[DFT-PBEsol] Q³ α-cristobalite SiO2(101) surface (4.9 SiOH nm⁻²), band of the O-H stretch of hydrogen-bonded OH bonded to Si (the higher in wavenumber of 2 such; one mode per cell) at the reacting site after the step Hf-O-H* + AlMe3 → Hf-O-AlMe2* + CH4 (earlier: HfCl4 binds at O-H and loses Cl as HCl, then H2O replaces the grafted group's Cl with OH, releasing HCl (three times)), simulation cell of 1.6 nm² (remark: such values missed their lab check in r2SCAN+rVV10; the product may have lower forms): ω_harm = 3367 cm⁻¹
[DFT-PBEsol] β-phase Si3N4 (0001) surface with areal densities of 6.0 NH2/nm² and 6.0 NH/nm², band of the antisymmetric N-H stretch of weakly hydrogen-bonded NH2 bonded to Hf and Si (the higher in wavenumber of 2 such; one mode per cell) at the reacting site after the step N-HfCl2(NH2)* + NH3 → N-HfCl(NH2)2* + HCl (earlier: HfCl4 binds at N-H and loses Cl as HCl, then NH3 replaces the grafted group's Cl with NH2, releasing HCl), simulation cell of 1.5 nm² (remark: such values missed their lab check in r2SCAN+rVV10; the product may have lower forms): ω_harm = 3503 cm⁻¹
[DFT-PBEsol] hydroxylated α-Al2O3(0001) surface with 15.3 bridging OH groups per nm², band of the antisymmetric Si-C stretch of CH3 bonded to Si (mixed with the Al-O stretch of OH bonded to two Al; rock of CH3 bonded to Si; 2 modes per cell) at the reacting site before the step O-SiMe3* + AlMe3 → O-AlMe2* + SiMe4 (earlier: SiMe3(NMe2) binds at O-H and loses NMe2 as HNMe2), simulation cell of 1.4 nm² (remark: such values missed their lab check in r2SCAN+rVV10): intensity-weighted harmonic frequency ΣI_iω_i/ΣI_i = 644 cm⁻¹
[DFT (r2SCAN)] zinc-blende InP in F-43m, P on In's site next to a vacancy of In, charge -1, Cs symmetry, local vibrational mode: the 7th highest of 10 found about its light atoms, mostly of atoms other than the defect's P, in a phonon gap (remark: its lab check passed, but had no case like this; further local modes may be missing): harmonic vibrational wavenumber = 259 cm⁻¹
[rev-vdW-DF2] bare Ir(111), band of the rock of CH3 bonded to Ga (the 2nd highest in wavenumber of 3 such; 2 modes per cell) at the reacting site after the step GaMe3 → GaMe2* + Me*, 1.0 nm² cell (remark: such values missed their lab check in r2SCAN+rVV10; the product may have lower forms): intensity-weighted harmonic frequency ΣI_iω_i/ΣI_i = 684 cm⁻¹
[rev-vdW-DF2] Si(001)-2×1 surface without adsorbates, band of the symmetric B-H stretch of BH2 bonded to Si and Sn (one mode per cell) at the reacting site after the step BH3(g) → BH2* + H* (at the two atoms of one dimer (bare Si and bare Sn)), simulation cell of 2.4 nm² (remark: the product may have lower forms): ω_harm = 2440 cm⁻¹
[DFT (r2SCAN)] GaN, (Mn_Ga + S_N) complex, charge 0, Cs symmetry, local vibrational mode: the 3rd highest of 3, mainly a stretch of Mn-S, in a phonon gap (remark: its lab check passed, but had no case like this): harmonic vibrational wavenumber = 392 cm⁻¹, harmonic vibrational wavenumber after ³²S → ³⁴S isotopic substitution at the S atom of the defect = 384 cm⁻¹
[rev-vdW-DF2] adsorbate-free Co(0001), band of the symmetric Co-O stretch of O bonded to three Co and Mo (mixed with the Mo-O stretch of O bonded to three Co and Mo; one mode per cell) at the reacting site after the step MoOCl4 → MoOCl3* + Cl*, simulation cell of 0.8 nm² (remark: such values missed their lab check in r2SCAN+rVV10; the product may have lower forms): ω_harm = 356 cm⁻¹
[RPBE at r²SCAN's lattice] rutile GeO2 in P42/mnm, Si on Ge's site next to interstitial H, charge +1, Cs symmetry, local vibrational mode: the highest of 4, mainly a stretch of O-H (remark: rough, as the stretch pulls hard on its neighbours): harmonic vibrational wavenumber = 3171 cm⁻¹
[r²SCAN+rVV10] amorphous InGaZnO4 with 6.9 OH per nm², band of the antisymmetric W-F stretch of F bonded to W (the higher in wavenumber of 2 such; 2 modes per cell) at the reacting site after the step O-WF5* + H2O → O-WF4(OH)* + HF (earlier: WF6 binds at O-H and loses F as HF), 1.2 nm² cell (remark: such values missed their lab check in r2SCAN+rVV10; one small patch, and a learned potential made the glass; the product may have lower forms; less sure, as it couples to atoms that were held): intensity-weighted harmonic frequency ΣI_iω_i/ΣI_i = 572 cm⁻¹, harmonic band position after H → D exchange = 568 cm⁻¹
[DFT (r2SCAN)] bixbyite In2O3, (C_O + Ga_In) complex, charge +4, C1 symmetry, local vibrational mode: the highest of 3 found about its light atoms, an asymmetric O-C-O stretch (remark: its lab check passed, but had no case like this; the defect has a further local mode, which wasn't calculated): harmonic vibrational wavenumber = 1470 cm⁻¹, harmonic LVM frequency (defect carbon as ¹³C instead of ¹²C) = 1431 cm⁻¹, harmonic vibrational frequency with ¹⁸O substituted for ¹⁶O at an O site 1.27 Å from the defect C atom = 1455 cm⁻¹
[rev-vdW-DF2] adsorbate-free Mo(110), band of the Mo-O stretch of O bonded to C and Mo (one mode per cell) at the reacting site after the step W(CO)6 → W(CO)5* + CO*, simulation cell of 1.1 nm² (remark: such values missed their lab check in r2SCAN+rVV10; the product may have lower forms): ω_harm = 350 cm⁻¹
[HSE06 at r²SCAN's lattice] cubic Y2O3 in Ia-3, N on O's site next to Si on Y's site, charge +3, C1 symmetry, local vibrational mode: the 3rd highest of 5 (remark: its lab check passed, but had no case like this): harmonic vibrational wavenumber = 872 cm⁻¹
[rev-vdW-DF2] hydroxylated monoclinic HfO2(-111) slab carrying 2.3 bridging and 2.3 terminal OH groups per square nanometer, band of the torsion of OH bonded to Hf (mixed with the Hf-O stretch of OH bonded to Hf; motion of the slab's own bonds; 3 modes per cell) at the reacting site before the step O-H* + HfI4 → O-HfI3* + HI, simulation cell of 1.3 nm² (remark: such values missed their lab check in r2SCAN+rVV10; less sure, as it couples to atoms that were held): intensity-weighted harmonic frequency ΣI_iω_i/ΣI_i = 519 cm⁻¹